Simulation summary

formula; symmetry; system; measured; theory; result
HfTiSnO6; No. 102; temperature: 300; -; r2SCAN meta-GGA; lattice thermal conductivity along c at 300 K by the Boltzmann equation in r2SCAN 8.67 W/(m K)
α-MoO3; -; temperature: 300; -; r2SCAN+rVV10; lattice thermal conductivity along c at 300 K by the Boltzmann equation in r2SCAN 11.95 W/(m K)
LuCuO2; R-3m; temperature: 300; -; r2SCAN meta-GGA; lattice thermal conductivity along c at 300 K by the Boltzmann equation in r2SCAN 22.14 W/(m K)
CsGaSb3As; No. 62; temperature: 300; -; r2SCAN+rVV10; lattice thermal conductivity along c at 300 K by the Boltzmann equation in r2SCAN 0.89 W/(m K)
Al2SiO5; No. 58; temperature: 300; thermal conductivity = 7.57 W/(m K) (andalusite, polycrystal, 298 K); r2SCAN meta-GGA; lattice thermal conductivity along c at 300 K by the Boltzmann equation in r2SCAN 14.97 W/(m K)
MgHf(BO3)2; R-3; temperature: 300; -; r2SCAN meta-GGA; lattice thermal conductivity along c at 300 K by the Boltzmann equation in r2SCAN 7.79 W/(m K)
AgAlSe2; No. 19; temperature: 300; -; r2SCAN+rVV10; lattice thermal conductivity along c at 300 K by the Boltzmann equation in r2SCAN 0.33 W/(m K)
SrSn4Te5; No. 79; temperature: 300; -; r2SCAN+rVV10; lattice thermal conductivity along c at 300 K by the Boltzmann equation in r2SCAN 1.18 W/(m K)
MgSnSb2; I-42d; temperature: 300; -; r2SCAN+rVV10; lattice thermal conductivity along c at 300 K by the Boltzmann equation in r2SCAN 8.00 W/(m K)
Zn11SiSb10; No. 1; temperature: 300; -; r2SCAN meta-GGA; lattice thermal conductivity along c at 300 K by the Boltzmann equation in r2SCAN 1.58 W/(m K)
aragonite-type LaBO3; -; temperature: 300; -; r2SCAN meta-GGA; lattice thermal conductivity along c at 300 K by the Boltzmann equation in r2SCAN 4.34 W/(m K)
CuZn2GaTe4; I-4; temperature: 300; -; r2SCAN meta-GGA; lattice thermal conductivity along c at 300 K by the Boltzmann equation in r2SCAN 11.15 W/(m K)
LuCuZnAs2; P3m1; temperature: 300; -; r2SCAN meta-GGA; lattice thermal conductivity along c at 300 K by the Boltzmann equation in r2SCAN 1.60 W/(m K)
Cd2GeSiP4; I-4; temperature: 300; -; r2SCAN+rVV10; lattice thermal conductivity along c at 300 K by the Boltzmann equation in r2SCAN 12.04 W/(m K)
TlCu2TaTe4; C2; temperature: 300; -; r2SCAN+rVV10; lattice thermal conductivity along c at 300 K by the Boltzmann equation in r2SCAN 0.29 W/(m K)
Pd3Pt5Se8; No. 6; temperature: 300, grain: 50; -; r2SCAN meta-GGA; "lattice thermal conductivity along c at 300 K by the Boltzmann equation in r2SCAN 11.93 W/(m K); share of the lattice thermal conductivity in r2SCAN at 300 K that is left in grains of 50 nm 30 %"
ZnGeN2; No. 26; temperature: 300, grain: 20; -; r2SCAN meta-GGA; lattice thermal conductivity along c at 300 K by the Boltzmann equation in r2SCAN 73.02 W/(m K)
Ba2CeThAs4; No. 74; temperature: 300; -; r2SCAN+rVV10; lattice thermal conductivity along c at 300 K by the Boltzmann equation in r2SCAN 5.25 W/(m K)
BaBiCuTe3; No. 62; temperature: 300; -; r2SCAN meta-GGA; lattice thermal conductivity along c at 300 K by the Boltzmann equation in r2SCAN 0.40 W/(m K)
rutile HfO2; P42/mnm; temperature: 300, grain: 20; HfO2 (phase not stated): thermal conductivity = 1.1 W/(m K) (298 K); r2SCAN meta-GGA; lattice thermal conductivity along c at 300 K by the Boltzmann equation in r2SCAN 34.48 W/(m K)
HgS; No. 15; temperature: 300; -; r2SCAN+rVV10; lattice thermal conductivity along c at 300 K by the Boltzmann equation in r2SCAN 2.67 W/(m K)
HfSnO4; Pmmm; temperature: 300, grain: 20; -; r2SCAN meta-GGA; lattice thermal conductivity along c at 300 K by the Boltzmann equation in r2SCAN 37.03 W/(m K)
Zn8Bi3Sb13; No. 1; temperature: 300; -; r2SCAN+rVV10; lattice thermal conductivity along c at 300 K by the Boltzmann equation in r2SCAN 3.64 W/(m K)
RbMoSbO6; No. 76; temperature: 300; -; r2SCAN meta-GGA; lattice thermal conductivity along c at 300 K by the Boltzmann equation in r2SCAN 1.61 W/(m K)